When HgZn₄SeS₄ in I4̄, No. 82 is calculated with r2SCAN+rVV10, the B0 is 74 GPa. When ScFeCo in Imma, No. 74 is calculated with r²SCAN, the shear modulus μ is 66 GPa and the tensile modulus is 169 GPa.